At the r2SCAN level, Cr$_{2}$GaGe (chromium gallium germanide) in P4/nmm, tetragonal shows a largest atomic magnetic moment of 2.65 μB, a μ_0M_s of 0.51 T and an abs(P(E$_{F}$)) of 39 %. According to r2SCAN+U, MnGa$_{3}$O$_{6}$ (manganese gallium oxide) in Ibca, orthorhombic has a magnetic moment of 0.00 μB per atom.